Calculated properties

1. Mg3WRh4 (I4/mmm), (100) surface, 4.3 Å film: WC vacuum work function 3.72 eV
2. La2Ni (C2/m), (110) surface, 14.0 Å film: GGA-PBEsol (remark: doubtful: the cells may differ in a second way, such as a distortion that only some of them made, so their differences needn't come from the stated change) vacuum work function 2.80 eV